Formula  Space group  System  Method  Remark  Result
rhombohedral ordered In₀.₅Ga₀.₅S  R3m  isolated sheet, 4L  PBE+D3(BJ)  doubtful  EA 4.25 eV
Cu  Fm-3m  neutral H interstitial, 27-atom cell  LDA (VWN)  -  electronic density of states near the Fermi level (within about 0.4 eV) 0.283 states/eV per atom
rhombohedral Li₂TaNbO₆  R3  -  DFT (PBEsol)  -  static dielectric constant 40.9
monoclinic FeNi₂  P2/m  (001) slab, 6.0 Å thick  DFT (PBEsol)  -  mean NN distance 2.438 angstrom; extent of the slab's atomic coordinates along the surface normal 4.034 angstrom; minimum interatomic distance 2.420 angstrom